We ran AM05 on a (101)-oriented surface of PtIn2 [No. 140] (thickness t = 10.6 Å) and found that its E_vac − E_F is 4.07 eV. When V_Ge⁰ (site 5 of 8) in SnGe8Si3 [No. 6] (24-atom host supercell) is calculated with DFT (r2SCAN), the maximum host-atom displacement is 2.248 Å.